compound & symmetry & case & theory & remark & result \\
\hline
reaction Ni(cyclo[CCHCHCHCH])* → Ni* + cyclo[CCHCHCHCH]* on Ni/Si-terminated NiSi(111) & - & - & r2SCAN+rVV10//rev-vdW-DF2 & the same calculation in rev-vdW-DF2 missed its lab check; the saddle is mainly another motion than the bond's breaking & activation barrier relative to the adsorbed reactant 1.13 eV \\
Si-doped SrTiO₃ perovskite (1 Si replacing Ti per 8 f.u.) & - & sp. gr. R3̄, zero applied stress, pseudo-cubic basis with c ≥ b ≥ a & r2SCAN+rVV10 & not checked against measurements & lattice constant a 3.867 Å; cell length b 3.867 Å; unit-cell edge length c 3.867 Å; unit-cell volume per formula unit (V/Z) 57.81 Å³; average bond angle at anions shared by neighboring octahedra 175.6 ° \\
bare Rh(111) & - & intact adsorbed SO2, coverage 1.01 per nm² & r2SCAN on r2SCAN+rVV10 geometries & - & work function Φ of the adsorbate/substrate system 5.84 eV \\
gas-phase ligand-exchange reaction Nb(CH₃O)₅ + SiH₂Cl₂ → Nb(CH₃O)₄Cl + SiH₂ClOCH₃ & - & - & transition-state theory with Eckart tunneling on PBE0-D3(BJ)//ωB97X-D3(BJ) & not checked against measurements; a lower saddle may exist; overstated, as the saddle lies below the reactants & log₁₀ of the rate coefficient in cm³ molecule⁻¹ s⁻¹ at 100 °C in the high-pressure limit -14.8; log₁₀ of the rate coefficient in cm³ molecule⁻¹ s⁻¹ at 200 °C in the high-pressure limit -15.1; log₁₀ of the rate coefficient in cm³ molecule⁻¹ s⁻¹ at 300 °C in the high-pressure limit -15.3; log₁₀ of the rate coefficient in cm³ molecule⁻¹ s⁻¹ at 400 °C in the high-pressure limit -15.4 \\
α-cristobalite SiO2(101) with 2.4 OSiMe3 and 2.4 OH per nm² & - & recoil ejection of H from the surface, single recoil event of 5.152 eV, outermost H knocked outward at 0° to the surface normal, 1 H-C bond to the substrate, 1.63 nm² supercell at 0 K & r2SCAN molecular dynamics & - & magnetisation integrated within the H's atomic spheres at t = 1.83 fs 0.00 Bohr magnetons; magnetisation integrated within the H's atomic spheres at t = 4.37 fs 0.22 Bohr magnetons; magnetisation integrated within the H's atomic spheres at t = 8.33 fs 0.33 Bohr magnetons; magnetisation integrated within the H's atomic spheres at t = 13.99 fs 0.37 Bohr magnetons; magnetisation integrated within the H's atomic spheres at t = 20.91 fs 0.38 Bohr magnetons \\
gas-phase dissociative electron attachment e⁻ + TeEtCl → TeEt + Cl⁻ & - & - & r2SCAN-D4//ωB97X-D3(BJ) & not checked against measurements & thermodynamic energy threshold E_thr at 0 K -0.89 eV \\
amorphous InGaZnO₄ quenched at 3 K/ps & - & Ga atom (bonded to 4 O; 3.47 Å from the defect) at interstitial H (charge -1; as H on metal; nearest metals Zn at 1.7 Å, Zn at 1.9 Å, In at 2.2 Å, Ga at 2.7 Å and Ga at 3.1 Å) & DFT (r2SCAN) & such values missed their lab check; a learned potential made the glass; usually not the lowest form at this charge; includes a lasting rearrangement of the glass; the sign means little, as η is near 1 & ⁷¹Ga NMR quadrupolar coupling parameter C_Q -16.9 MHz; asymmetry parameter of the nuclear quadrupole interaction 0.97 \\
an antiparallel bilayer of SnSe2 in AbC AcB stacking & - & sites lettered from the bottom, anions in capitals, in an applied vertical field D/ε0, positive upward, atoms held fixed, steps are vacuum above minus below, without the applied field's own drop & DFT (LDA) & not checked against measurements & ΔV at D/ε_0 = 2 V/nm 2201.7 mV \\
bare Mo(110) & - & H2O adsorbed on a full inhibitor layer of ethanol (bound by EtOH → C2H5O* + ½ H2; 5.9 per nm²), 1.54 nm² cell & r2SCAN+rVV10 & includes a rearrangement of the surface; the reference surface relaxed to a lower form & shift in the slab cell's dipole moment caused by adsorption (positive end towards vacuum counted as positive) 0.11 e Å; ΔΦ -0.13 eV; ΔZPE for adsorption 0.04 eV; entropy change on adsorption (harmonic approximation, 250 °C, 1 bar) -160 J/(mol K) \\
wurtzite AlN & P6₃mc & O in an interstitial position, charge state +1, 1 unpaired electron & DFT (r2SCAN) & - & minimum oxygen–nitrogen separation r_min 1.38 Å; O–N stretching force constant for the nearest N atom 30.7 eV/Å²; minimum oxygen–aluminum separation r_min 1.83 Å; O–Al stretching force constant for the nearest Al atom 9.2 eV/Å²; separation of oxygen from its 2nd nearest neighbouring aluminum atom 1.83 Å; O–Al stretching force constant for the 2nd nearest Al atom 8.4 eV/Å² \\
wet-etch step in which aqueous OH⁻ cleaves Ge(OH)₃-Cl at the Ge-Cl bond & - & 3 added explicit waters, c(etchant) = 1 mol/L, along the associative path & ωB97M-V/SMD//B3LYP-D4 & this method missed its lab check & Gibbs free energy barrier at 25 °C (largest rise from the reactants or any preceding minimum) 34.7 kJ/mol; log10 of the pseudo-first-order Eyring rate constant per bond in s⁻¹ at 25 °C and 1 mol/L etchant 6.7 \\
an O vacancy in amorphous In-Ga-Zn oxide (In:Ga:Zn = 2:1:1) & - & 171-atom sample no. 7 & DFT (r2SCAN) & a learned potential made the glass; not checked against measurements; the RPA puts such levels lower in energy & depth of the thermodynamic transition level ε(+2/0) below the CBM, using the most stable site for each charge -0.42 eV \\